First-principles data

Within DFT-PBEsol, tin at the silicon position (Sn_Si) in MoSi₂ (molybdenum disilicide) (space group I4/mmm) (remark: not checked against measurements) is found to have a formation energy relative to the most stable Sn site in the extreme Mo-rich limit, where a native defect has zero formation energy of 0.00 eV, a formation energy relative to the most stable Sn site in the extreme Si-rich limit, where a native defect has zero formation energy of 0.99 eV and an E_f − E_f,min for Sn sites at mid-range chemical potentials of 0.00 eV.

Within DFT-PBEsol, a tin interstitial (Snᵢ) in CoSi₂ (cobalt disilicide) (space group Fm3̄m) (remark: not checked against measurements; may not be converged with the cell's size) is found to have a formation energy relative to the most stable Sn site in the extreme Co-rich limit, where a native defect has zero formation energy of 3.81 eV, a formation energy relative to the most stable Sn site in the extreme Si-rich limit, where a native defect has zero formation energy of 3.38 eV and an E_f − E_f,min for Sn sites at mid-range chemical potentials of 3.60 eV.

Within DFT-r2SCAN, tin at the cobalt position (Sn_Co) in CoSi (cobalt monosilicide) (space group P2₁3) (remark: not checked against measurements; may not be converged with the cell's size) is found to have a formation energy relative to the most stable Sn site in the extreme Co-rich limit, where a native defect has zero formation energy of 4.54 eV, a formation energy relative to the most stable Sn site in the extreme Si-rich limit, where a native defect has zero formation energy of 1.19 eV and an E_f − E_f,min for Sn sites at mid-range chemical potentials of 2.87 eV.